First-principles data

Al2InN4Sc [#166], pressurized to 5 GPa / r²SCAN / length of lattice vector a 3.036 angstrom / c-axis lattice parameter 29.87 angstrom / D_calc 5.635 g cm⁻³ / average nearest-neighbor distance 2.112 angstrom / shortest center-to-vertex distance in the Al coordination polyhedron 2.068 angstrom / distance from aluminum to the furthest atom in its first coordination sphere 2.078 angstrom
As4In2MgSn [#121], pressurized to 2 GPa / MACE-MPA-0+D3(BJ) (machine-learned potential) / lowest zone-centre optic mode frequency (negative when imaginary) 42.82 cm⁻¹
Mg3ZnCd2Cl6 [C2/m] / HSE06 / D_calc 2.648 g cm⁻³ / average nearest-neighbor distance 2.778 angstrom / length of lattice vector a 6.264 angstrom / unit-cell parameter b 10.85 angstrom / c-axis lattice parameter 10.83 angstrom / ∠(a, c) of the conventional cell 101.1 degrees
Ca2Ag3 [Immm] / HSE06 / DOS near EF (about ±0.2 eV) 0.422 states/eV per atom
AsBe2Na2P [#187] / PET-OMat-S (machine-learned potential) / V/N 18 Å³/atom
β1-Cu3Al [Fm-3m], +2% uniaxial strain along [001] / r²SCAN / DOS near EF (about ±0.2 eV) 0.255 states/eV per atom / average Fermi velocity 12.25 10⁵ m/s
BiNaO8W2 [#82] / PBEsol / V/N 13 Å³/atom
Bi2O2Te [I4/mmm], +1.6% biaxial strain in the (001) plane / MACE-MPA-0 (machine-learned potential) / strain-induced change in total energy 4.898 meV atom⁻¹ / average in-plane stress (tensile positive) 2.316 GPa
Ca2F6Zn [#164] / PBEsol / B0 96 GPa
Sn6SiC [P3m1] / PBEsol / V/N 28 Å³/atom
CFeY2Zn [#123], +3.6% strain along the [110] axis, no transverse cell relaxation / HSE06 (remark: without LO-TO splitting) / maximum zone-center phonon frequency (no LO-TO splitting) 675 cm⁻¹
Ag2Br4Pb [#12] / PBEsol / length of lattice vector a 13.40 angstrom / unit-cell parameter b 4.482 angstrom / c-axis lattice parameter 7.469 angstrom / D_calc 5.674 g cm⁻³ / average nearest-neighbor distance 2.656 angstrom / ∠(a, c) of the conventional cell 104.3 degrees
N4TiW2Zr [#38], lattice parameters set to TiNbW2N4 values / r²SCAN (remark: doubtful) / electrical resistivity at 300 K 33 uOhm cm
Sc3Al4Ge2 [P-62m], on the lattice of Y3Al4Ge2 / SCAN+rVV10 / DOS near EF (about ±0.2 eV) 0.560 states/eV per atom
CrAlH6 [R-3] / mBJ / electron effective mass m* 0.93 m_e
La3OTe2 [#12] / r2SCAN+rVV10 / DOS near EF (about ±0.4 eV) 0.461 states/eV per atom
Cs2GeTe4Zn [#121], lattice parameters set to Cs2ZnSnTe4 values / PBEsol (remark: without LO-TO splitting) / maximum zone-center phonon frequency (no LO-TO splitting) 225 cm⁻¹
MnAlSn [Pnma] / PET-OMat-S (machine-learned potential) / B0 118 GPa
AlAs2In6P5 [#160] / PET-OMat-S (machine-learned potential) / elastic stiffness constant C44 26.89 GPa / polycrystalline Poisson's ratio ν (Hill average) 0.275 / empirical Vickers hardness estimate 4.630 GPa / vL (polycrystal) 4.643 km/s / polycrystalline transverse sound velocity 2.588 km/s / θD from the mean sound velocity 288.0 K
BiCdF6Rb [#149] / r2SCAN+D3(BJ)-ATM / theoretical energy gap 5.0 eV
TiMoRh3Co3 [P-4m2] / SevenNet-0 (machine-learned potential) / B0 207 GPa
Ti2SSeTe2 [R3m], on the lattice of Mo2SSeTe2 / PBEsol / DOS near EF (about ±0.2 eV) 0.829 states/eV per atom
Ti2CSb [P63/mmc] / LDA / V/N 14 Å³/atom
Na6OTe2 [#164] / PET-OMat-S (machine-learned potential) / G_VRH 14.59 GPa / Hill Young's modulus EH 36.61 GPa / elastic stiffness constant C11 44.93 GPa / elastic stiffness constant C12 15.23 GPa / elastic stiffness constant C13 15.62 GPa / elastic stiffness constant C33 41.25 GPa
Cd5HgS4Te2 [#146] / HSE06 / theoretical smallest direct gap 1.064 eV
half-Heusler GeNiZr [#216], +3% biaxial strain parallel to (001), zero out-of-plane strain / SG4 / strain-induced change in total energy 30.20 meV atom⁻¹ / average in-plane stress (tensile positive) 9.291 GPa
Cd2S2Se3Zn3 [#160], biaxial ε∥ = +2%, (11-20) plane / PET-OMAD-S (machine-learned potential) / V/N 24 Å³/atom
CdHg4Se4Te [#119] / HSE06 / theoretical energy gap 0.0 eV
Au4BCu2Sc2 [#139] / r2SCAN+SOC / V/N 16 Å³/atom
WSnS2Se2 [P-3m1] / LDA / V/N 20 Å³/atom
LiNSSr2 [#123] / PET-OMat-S (machine-learned potential) / formation energy -1.1 eV atom⁻¹
Mo3S6Te2W [#156], biaxial ε∥ = +2.4%, (0001) plane / rVV10 (remark: without LO-TO splitting) / maximum zone-center phonon frequency (no LO-TO splitting) 412 cm⁻¹